Calculated properties

Task: estimate the r2SCAN meta-GGA result for the (110) surface plane of monoclinic Lu2MoO6 in #15.
Answer: surface energy 0.86 J/m2

Q: What does r2SCAN meta-GGA give for the (021) surface plane of orthorhombic Sc2Pt4Al3 in #64?
A: The surface energy is 1.59 J/m2.